{"compound": "hexagonal La2O3", "space_group": "P-3m1", "system": "Sb on La's site, charge +1, spin 1/2, about C3v symmetry, nucleus: La with 7 O at 2.40 to 2.75 Å, 5.65 Å from the atom with the most spin, mean of 3 alike", "method": "DD-PBE0 on HSE06 geometries", "remark": "this charge is never the stable one; the isotropic part lacks core polarization", "A_iso(¹³⁹La) [MHz]": 9.85, "¹³⁹La dipolar hyperfine term A_dip (A∥ = A_iso + 2A_dip) [MHz]": 1.51}
{"compound": "alpha-Al2O3", "space_group": "R-3c", "system": "La-vacancy pair (La_Al–V_O), charge -1, spin 1/2, about C1 symmetry, nucleus: La with 9 O at 2.21 to 3.03 Å, part of the defect and with the most spin", "method": "hybrid DFT (HSE06)", "remark": "hardly checked against measurements for such a metal; the orbital term is left out, and may be large; the isotropic part lacks core polarization", "A_iso(¹³⁹La) [MHz]": -12.9, "¹³⁹La dipolar hyperfine term A_dip (A∥ = A_iso + 2A_dip) [MHz]": 27.2}
{"compound": "monoclinic ZrO2", "space_group": "P21/c", "system": "Ge on Zr's site next to La on Zr's site, charge 0, spin 1/2, about C1 symmetry, nucleus: La with 7 O at 2.24 to 2.52 Å, part of the defect, 4.46 Å from the atom with the most spin", "method": "DD-PBE0 on HSE06 geometries", "remark": "a lower, rearranged state exists; the isotropic part lacks core polarization", "A_iso(¹³⁹La) [MHz]": 56.6, "¹³⁹La dipolar hyperfine term A_dip (A∥ = A_iso + 2A_dip) [MHz]": 15.2}
{"compound": "ordered Hf0.5Zr0.5O2", "space_group": "Pc", "system": "La-W pair (La_Zr–W_Hf), polar orthorhombic phase, Hf and Zr in alternate (001) planes, charge 0, spin 1/2, about C1 symmetry, nucleus: La with 8 O at 2.29 to 2.89 Å, part of the defect, 3.74 Å from the atom with the most spin", "method": "DD-PBE0 on HSE06 geometries", "remark": "hardly checked against measurements for such a metal; the isotropic part lacks core polarization", "A_iso(¹³⁹La) [MHz]": -0.51, "¹³⁹La dipolar hyperfine term A_dip (A∥ = A_iso + 2A_dip) [MHz]": 0.49}